DFT (r2SCAN) gives orthorhombic FeB<sub>4</sub> (remark: the magnetic order is undecided) a net magnetic moment μ of 0.04 μB/atom.
hybrid DFT (HSE06) gives PbMn2O6 in P-31m (remark: the magnetic order is undecided) a net magnetic moment μ of 0.00 μB/atom.
r2SCAN+rVV10 gives Cd4TeSe3 in Pmm2 a net magnetic moment μ of 0.00 μB/atom.
hybrid DFT (HSE06) predicts that monoclinic Mo<sub>13</sub>O<sub>33</sub> in No. 5 has a net magnetic moment μ of 0.00 μB/atom.
DFT (r2SCAN) predicts that monoclinic ZrTaO<sub>4</sub> in No. 14 (remark: the magnetic order is undecided) has a net magnetic moment μ of 0.08 μB/atom.
DFT (r2SCAN) predicts that orthorhombic BaTb<sub>2</sub>Se<sub>4</sub> in No. 62 (remark: 4f moments left out) has a net magnetic moment μ of 0.00 μB/atom.
DFT (r2SCAN) gives orthorhombic CeSc<sub>2</sub>S<sub>4</sub> in No. 63 (remark: the magnetic order is undecided) a net magnetic moment μ of 0.18 μB/atom.
DFT (PBEsol) predicts that rhombohedral VCo<sub>2</sub>Ni in No. 166 (remark: the magnetic order is undecided) has a net magnetic moment μ of 0.16 μB/atom.
DFT (r2SCAN) gives hexagonal ThRu<sub>3</sub>B<sub>2</sub> in No. 191 a net magnetic moment μ of 0.00 μB/atom.
r2SCAN+rVV10 gives cubic Mg<sub>3</sub>HgSe<sub>4</sub> in No. 215 a net magnetic moment μ of 0.00 μB/atom.
DFT (r2SCAN) predicts that hexagonal Lu<sub>2</sub>In in No. 194 (remark: the magnetic order is undecided) has a net magnetic moment μ of 0.13 μB/atom.
DFT (PBEsol) gives rhombohedral Nb<sub>5</sub>Al<sub>2</sub>C<sub>3</sub> in No. 166 a net magnetic moment μ of 0.00 μB/atom.
DFT (r2SCAN) gives cubic HfTa<sub>3</sub>N<sub>4</sub> in No. 221 a net magnetic moment μ of 0.00 μB/atom.
r2SCAN+rVV10 gives tetragonal In<sub>3</sub>Se<sub>4</sub> in No. 121 a net magnetic moment μ of 0.00 μB/atom.
DFT (r2SCAN) gives tetragonal Ce<sub>5</sub>Ga<sub>2</sub>Ge in No. 140 (remark: the magnetic order is undecided) a net magnetic moment μ of 0.91 μB/atom.
DFT (r2SCAN) predicts that cubic Hf<sub>4</sub>C<sub>3</sub>N in No. 221 has a net magnetic moment μ of 0.00 μB/atom.